| formula | system | method | remark | result |
|---|---|---|---|---|
| extra Mo atom in amorphous fluorosilicate glass (SiOF) with 7% F | charge +3, Fermi level at mid-gap, mean over cells' lowest sites | DD-PBE0 on r²SCAN geometries | not checked against measurements; the glass is a bond-switching model | solution energy (atomic Mo reference) 1.50 eV |
| α-AlF3(01-12) with one added AlF3 unit | reaction Al(Me2amd)2* + F* + H(Me2amd)(g) → Al(Me2amd)3* + HF(g) (Me2amd = N,N'-dimethylacetamidinate) at the added Al atom (originally bonded to 5 F), 1.92 nm² cell | r²SCAN+rVV10 | not checked against measurements; a state may be metastable | ΔE_rxn for the ligand-uptake step 1.13 eV |